According to r²SCAN+rVV10, a (001)-oriented stannite Cu2ZnSiTe4 surface in I-42m has an ionization energy of 4.68 eV.

According to DFT-r2SCAN, a (110) slab of calcium ruthenium oxide (Ca2Ru2O7) in Fd-3m has an ionization energy of 5.14 eV.